| Crystal | Case | Functional | Remark | Result |
|---|---|---|---|---|
| bare amorphous HfO2 | top Hf atom (originally bonded to 5 O) carrying 2 CH3COO (the surface has 2 H on its O atoms), 1.19 nm² cell | r2SCAN+rVV10 | a state may be metastable; one patch of a glass that a learned potential made | Bader partial charge on the hafnium atom 2.76 e; total Bader charge of the ligands -1.47 e; displacement of the Hf atom away from the surface 0.29 Å; d_min(Hf–surface) 1.94 Å; CN of Hf to the surface (remaining bonds, excluding ligands) 5 |
| HfF4(100) slab with one more HfF4 unit | added Hf atom (originally bonded to 6 F) carrying 2 NH3, 1.52 nm^2 surface supercell | r2SCAN+rVV10 | - | Bader partial charge on the hafnium atom 2.85 e; total Bader charge of the ligands 0.27 e; displacement of the Hf atom away from the surface 0.01 Å; d_min(Hf–surface) 2.00 Å; CN of Hf to the surface (remaining bonds, excluding ligands) 4 |
| HfF4(100) with one added HfF4 unit | added Hf atom (originally bonded to 6 F) carrying 1 TMEDA (TMEDA = tetramethylethylenediamine), 1.52 nm² cell | r2SCAN+rVV10 | - | Bader partial charge on the hafnium atom 2.83 e; total Bader charge of the ligands 0.30 e; displacement of the Hf atom away from the surface 0.09 Å; d_min(Hf–surface) 2.02 Å; CN of Hf to the surface (remaining bonds, excluding ligands) 4 |
| fluorinated monoclinic HfO2(-111), with 18.3 F per nm² | top Hf atom (originally bonded to already come out onto the surface, 6.3 Å from its site, and has 6 F) carrying 4 H (the surface has 4 F fewer), in a rebuilt form of the surface, 1.31 nm² cell | r2SCAN+rVV10 | the surface has many rebuilt forms, and lower ones may exist; the surface is metastable, as it has a lower form | Bader partial charge on the hafnium atom 2.42 e; total Bader charge of the ligands -2.07 e; displacement of the Hf atom away from the surface -1.26 Å; d_min(Hf–surface) 2.11 Å; CN of Hf to the surface (remaining bonds, excluding ligands) 2 |
| monoclinic As2Se3 | hafnium-on-arsenic substitution, site 4e (3 × Se, mean bond length 2.42 Å) | r2SCAN+rVV10 | - | net atomic charge of Hf from Bader analysis, defect charge state +1 2.02 e; net atomic charge of Hf from Bader analysis, defect charge state 0 2.04 e; net atomic charge of Hf from Bader analysis, defect charge state -2 1.95 e; net atomic charge of Hf from Bader analysis, defect charge state -3 1.93 e |